rev-vdW-DF2 predicts that the MoF2(a) + H(a) → MoF(a) + HF(a) step on a β-Mo2N(001) slab with both Mo and N in the terminating layer (remark: this method puts whole depositions too far uphill) has a reaction energy (each species adsorbed separately) of 1.68 eV.
rev-vdW-DF2 gives CC(O)O* dissociation into CO2* and C* on Ir(111) (remark: not checked against measurements) a reaction energy (each species adsorbed separately) of -0.21 eV.
HSE06-D3(BJ)//r2SCAN+rVV10 with a ωB97M-V cluster correction gives the etch step (*Si)GeH3 + *Si-H → *Si + *Si + GeH4(g) (GeH4 leaving, with a neighbour's H; once the site has reacted with 2 H2) on (100) surface of Si0.5Ge0.5 in the 2×1 reconstruction with one H at each end of every dimer (surface Ge with pre-reaction bonds to H of 1.53, 1.53 and 1.54 Å and to Si of 2.39 Å, of which the 2.39 Å one breaks, lateral cell area 1.22 nm²) (remark: r2SCAN+rVV10 missed its lab check on desorption; may include the relief of strain in an etched pit; one random arrangement of the alloy) a reaction energy (to the separated products) of 2.29 eV and a desorption energy of the gaseous product of 0.36 eV.
r2SCAN+rVV10 gives the reaction OH* + phenol → OPh* + H2O on amorphous SiO2 with 4.1 OH/nm² (1.45 nm² supercell) (remark: not checked against measurements; one patch of a glass that a learned potential made; the slab has a lower form) a reaction energy (from the separated reactants to the adsorbed products) of -0.69 eV, a reaction energy (from the separated reactants to the separated products) of -0.10 eV and a desorption energy of the gaseous product of 0.59 eV.
r2SCAN+rVV10//rev-vdW-DF2 gives the dissociation step *CHCHO → *HCO + *CH on the (10-15) facet of Ru (remark: not checked against measurements) a reaction energy (each species adsorbed separately) of -0.54 eV.
optB88-vdW//rev-vdW-DF2 predicts that the reaction Al(CH3CH(CH2)CH3)(CH3CH(CH3)O)* → Al(CH3CH(CH2)CH3)* + CH3CH(CH3)O* on Al-terminated Al3Ti(110) (remark: this method puts whole depositions too far uphill) has a reaction energy (each species adsorbed separately) of 0.43 eV.
r2SCAN+rVV10//rev-vdW-DF2 predicts that the reaction Ti(CH3)* → Ti* + CH3* on Al-terminated γ-TiAl(110) (remark: this method puts whole depositions too far uphill; the energy of spin polarization is rev-vdW-DF2's; the slab's lower magnetic state isn't used) has a reaction energy (each species adsorbed separately) of 0.86 eV.
r2SCAN+rVV10//rev-vdW-DF2 predicts that the surface reaction NH3_ads → NH2_ads + H_ads on Mo(110) with 1.8 × 10¹⁴ cm⁻² of preadsorbed CH2CHCH2 (surface cell area 1.12 nm²) (remark: not checked against measurements) has a reaction energy (each species adsorbed separately) of -1.08 eV.
rev-vdW-DF2 gives the reaction cyclo[CH(SiH3)CHCHCHCH]* → cyclo[CH(SiH2)CHCHCHCH]* + H* on Ni/Si-terminated NiSi(111) (remark: not checked against measurements) a reaction energy (each species adsorbed separately) of -0.90 eV.
r2SCAN+rVV10//rev-vdW-DF2 predicts that C5H6(ad) → C5H5(ad) + H(ad) on Al3Ta(110) (Al-terminated) (remark: not checked against measurements) has a reaction energy (each species adsorbed separately) of -0.15 eV.
rev-vdW-DF2 predicts that the surface reaction CH3C(CH2)NC(CH3)NCCH2* → CH2C(CH2)NC(CH3)NCCH2* + H* on the Ni-terminated δ-Ni2Si(100) surface (axes b < a < c) (remark: not checked against measurements) has a reaction energy (each species adsorbed separately) of 0.27 eV.
rev-vdW-DF2//r2SCAN+rVV10 predicts that the reaction Hacac → C5H8O2* (in which the surface's Si-Si bond parts; Hacac = acetylacetone (enol)) on Si(100)-(2×1), with one H on each dimer atom (1.18 nm² cell) (remark: not checked against measurements) has a reaction energy (from the separated reactants to the adsorbed products) of -0.59 eV.
RPBE//rev-vdW-DF2 gives SiH3Cl_ad → SiH2Cl_ad + H_ad on PtSi (011) (Si-terminated, axes b < a < c) (remark: not checked against measurements) a reaction energy (each species adsorbed separately) of -1.35 eV.
r2SCAN+rVV10 predicts that the reaction P (second layer) + Ge (top layer) → P (top layer) + Ge (second layer) (direct exchange between the top two layers; the two bonded atoms swap places directly, with no adatom or vacancy to help) on clean Si(001)-2×1, with its top layer of Ge (2.36 nm² cell) (remark: not checked against measurements) has a reaction energy of -0.17 eV.
optB88-vdW//r2SCAN+rVV10 predicts that the reaction NH2* + phenol → OPh* + NH3 on non-crystalline Si3N4 with 4.3 surface NH2 and 4.3 surface NH per square nanometer (1.16 nm² supercell) (remark: not checked against measurements; its edge-sharing tetrahedra may be unusually reactive; one patch of a glass that a learned potential made; the slab has a lower form) has a reaction energy (from the separated reactants to the adsorbed products) of -1.33 eV, a reaction energy (from the separated reactants to the separated products) of -0.79 eV and a desorption energy of the gaseous product of 0.54 eV.
r2SCAN+rVV10 predicts that the reaction O-H* + MoO2Cl2 → O-MoO2Cl* + HCl at a full inhibitor layer of hexanethiol (bound by HexSH + OH* → C6H13S* + H2O; 4.5 per nm²), less one molecule per cell, on amorphous Al2O3 with 7.2 OH per nm² (1.11 nm² cell) (remark: not checked against measurements; one patch of a glass that a learned potential made; the separated products may be too high; the slab has a lower form) has a reaction energy (from the separated reactants to the separated products) of 0.35 eV.
r2SCAN+rVV10//rev-vdW-DF2 gives the reaction AlH3(N(CH3)3)* → AlH2(N(CH3)3)* + H* on Al/Rh-terminated RhAl(110) (remark: this method puts whole depositions too far uphill) a reaction energy (each species adsorbed separately) of -0.01 eV.
rev-vdW-DF2 gives the reaction SiH3F* → SiH3* + F* on Si-terminated CoSi2(111) (remark: not checked against measurements) a reaction energy (each species adsorbed separately) of -0.61 eV.
r2SCAN+rVV10 gives the reaction Hf(NEtMe)4 → C12H31HfN4* + H* (by C-H scission; Hf(NEtMe)4 = tetrakis(ethylmethylamido)hafnium) at a full inhibitor layer of trimethoxy(propyl)silane (bound by Si(nPr)(OMe)3 → SiC5H13O2* + CH2O* + ½ H2; 2.0 per nm²) on bare W(110) (1.48 nm² cell) (remark: not checked against measurements; a product has no bond to the surface, and might desorb; the inhibitors move aside, over an unknown barrier) a reaction energy (from the separated reactants to the adsorbed products) of -0.02 eV.
rev-vdW-DF2//r2SCAN+rVV10 predicts that the reaction [C6H5S]* + HfCl4 → Cl* + [C6H5S]HfCl3 at a full inhibitor layer of benzenethiol (bound by PhSH + OH* → C6H5S* + H2O; 4.2 per nm²) on amorphous HfO2 with 6.7 OH/nm² (1.19 nm² supercell) (remark: not checked against measurements; in the adsorbed product the ligand only bridges to the surface; one patch of a glass that a learned potential made; other bonds change too) has a reaction energy (from the separated reactants to the adsorbed products) of -0.55 eV.
rev-vdW-DF2 on r2SCAN+rVV10 geometries gives the reaction Si-N + HF → Si-F + H-N of one molecule with one Si-N bond in a-SiOCN containing 11 at.% H (Si40O40N18C10H14 cell) (attack on one representative Si center with 1 O, 2 N and 1 C neighbors, breaking its 1.77 Å bond to the N that bridges 3 Si at 107° and 122° to that bond) (remark: the same calculation in r2SCAN+rVV10 missed its lab check on reaction energies; the glass is a bond-switching model; the molecule splits at another bond first; the attacked bond doesn't fully break) a reaction energy (from the free gas and the empty glass, negative if favourable) of 0.30 eV.
optB88-vdW//rev-vdW-DF2 predicts that the reaction Al(CH3CH(CH2)CH3)2(CH2CHCH2)* → Al(CH3CH(CH2)CH3)2* + CH2CHCH2* on Al/Ni-terminated NiAl(110) (remark: this method puts whole depositions too far uphill) has a reaction energy (each species adsorbed separately) of -0.38 eV.
rev-vdW-DF2//r2SCAN+rVV10 gives the reaction O-H* + O-SiH2Cl* → (O)2SiH2* + HCl (later ligand exchange; following O-H* + SiH2Cl2 → O-SiH2Cl* + HCl; the grafted Si is bonded to one O of the surface) on amorphous InGaZnO4 with 6.9 OH/nm² (1.16 nm² surface cell) (remark: not checked against measurements; may be largely strain; one patch of a glass that a learned potential made) a reaction energy (to the separated products) of 0.52 eV, a reaction energy (to the adsorbed products, before desorption) of 0.15 eV and a desorption energy of the gaseous product of 0.37 eV.
r2SCAN+rVV10//rev-vdW-DF2 gives AlHCl(a) → AlH(a) + Cl(a) on the Co(0001) facet (remark: this method puts whole depositions too far uphill) a reaction energy (each species adsorbed separately) of -0.38 eV.